First-principles data

Within AM05, ZrTaSi in Pnma is found to have a density of states N(E) averaged over approximately EF ± 0.4 eV of 0.547 states/eV per atom.
Within GGA-PBE, V₄CP₂ in P6̄2m is found to have a density of states N(E) averaged over approximately EF ± 0.4 eV of 0.664 states/eV per atom.
Within GGA-PBEsol, ZrMoPt4Si6 in Pm (+1.5% uniaxial strain along [001]) is found to have a density of states N(E) averaged over approximately EF ± 0.4 eV of 0.286 states/eV per atom, an E_strain of 2.223 meV per atom and a σ (uniaxial, tension positive) of 3.059 GPa.
SrYCoO₄ in Cmcm (Amm2 order with 78% unlike pairs) was studied in GGA-PBEsol, where its density of states N(E) averaged over approximately EF ± 0.4 eV equals 0.373 states/eV per atom and its relative energy E_rel (reference: I4mm ordering) equals 43.57 meV per atom.
ordered Hf₀.₂₅Ti₀.₇₅Si in Pmma was studied in GGA-PBEsol, where its density of states N(E) averaged over approximately EF ± 0.4 eV equals 0.557 states/eV per atom.
PtSSe in P1 was studied in PBE+D3(BJ), where its density of states N(E) averaged over approximately EF ± 0.4 eV equals 0.189 states/eV per atom and its relative energy E_rel (reference: P3m1 ordering) equals 0.179 meV per atom.
LiAg3Ir2O6 in C2/m (-1% uniaxial strain along [010]) was studied in GGA-PBEsol, where its density of states N(E) averaged over approximately EF ± 0.4 eV equals 0.483 states/eV per atom, its spin polarisation in the vicinity of the Fermi level equals -39.56 % and its maximum atom-resolved spin moment equals 0.618 Bohr magnetons.
Within GGA-PBE, ordered W₀.₇₅Mo₀.₂₅Si₂ in C2/m (at 8 GPa) is found to have a density of states N(E) averaged over approximately EF ± 0.4 eV of 0.125 states/eV per atom.
Within GGA-PBE, RbAgCuBr4 in I-4m2 is found to have a density of states N(E) averaged over approximately EF ± 0.4 eV of 0.218 states/eV per atom.
Within GGA-PBE, Ti₃W₂VN₆ in Amm2 (at 2 GPa) is found to have a density of states N(E) averaged over approximately EF ± 0.4 eV of 0.421 states/eV per atom.
TiCrC₂ in Fd3̄m was studied in GGA-PBE, where its density of states N(E) averaged over approximately EF ± 0.4 eV equals 0.615 states/eV per atom, its spin polarisation in the vicinity of the Fermi level equals 30.62 % and its maximum atom-resolved spin moment equals 0.909 Bohr magnetons.
ordered W₀.₅Mo₀.₅PI in Pmc2₁ (-4.5% biaxial strain in the (010) plane) was studied in rev-vdW-DF2, where its density of states N(E) averaged over approximately EF ± 0.4 eV equals 0.543 states/eV per atom, its E_strain equals 47.64 meV per atom and its avg. in-plane stress (+ = tension) equals -8.159 GPa.
Within LDA, Mo₃VS₇Se in Cm (remark: doubtful) is found to have a density of states N(E) averaged over approximately EF ± 0.4 eV of 0.255 states/eV per atom.
Within LDA, W2Mo2Ge3Si5 in Pm (remark: doubtful: the average over energy may be far from the value at the Fermi level itself, and can even change the other way) is found to have a density of states N(E) averaged over approximately EF ± 0.4 eV of 0.174 states/eV per atom.
In2Al4N5P in P3m1 (+1% biaxial strain in the (0001) plane) was studied in LDA, where its density of states N(E) averaged over approximately EF ± 0.4 eV equals 0.042 states/eV per atom.
Within WC, ordered In₁.₅Ga₁.₅N₂As in P3m1 (-1% biaxial strain in the (10-10) plane) is found to have a density of states N(E) averaged over approximately EF ± 0.4 eV of 0.074 states/eV per atom.
Within BLYP, PdNi₇Ge₄Si₄ in Pm (-0.8% uniaxial strain along [001]) is found to have a density of states N(E) averaged over approximately EF ± 0.4 eV of 0.297 states/eV per atom.
Within vdW-DF-cx, TiSn3S8 in Pm (+1.6% biaxial strain in the (001) plane, other dimensions held) is found to have a density of states N(E) averaged over approximately EF ± 0.4 eV of 0.138 states/eV per atom.
Ta₂HfNbCo₆Ge₂ in P3m1 was studied in GGA-PBEsol, where its density of states N(E) averaged over approximately EF ± 0.4 eV equals 1.113 states/eV per atom.
SnCdO₂ in P4mm (at 1 GPa) was studied in GGA-PBEsol (remark: doubtful: the average over energy may be far from the value at the Fermi level itself, and can even change the other way), where its density of states N(E) averaged over approximately EF ± 0.4 eV equals 0.306 states/eV per atom.
ordered Hf₀.₅Ti₀.₅NbO₄ in Pm (at 4 GPa) was studied in r²SCAN, where its density of states N(E) averaged over approximately EF ± 0.4 eV equals 0.426 states/eV per atom.
Pd₂Ni₃ in C2/m (no spin) was studied in WC (remark: doubtful), where its density of states N(E) averaged over approximately EF ± 0.4 eV equals 1.981 states/eV per atom.
Within PW91, Pd₂Ge in Pnma is found to have a density of states N(E) averaged over approximately EF ± 0.4 eV of 0.230 states/eV per atom.
Within r2SCAN+D3(BJ), LaTe₂ in Pmmn is found to have a density of states N(E) averaged over approximately EF ± 0.4 eV of 0.164 states/eV per atom and a structural energy difference relative to the P4/nmm form of -0.26 meV per atom.